Computed values

PET-MAD-S 1.6 (machine-learned potential) gives Ag2InSn (Cmmm, No. 65) a bulk modulus of 60 GPa. MEAM (force field) gives LiMg2 (P-6m2, No. 187) a bulk modulus of 25 GPa.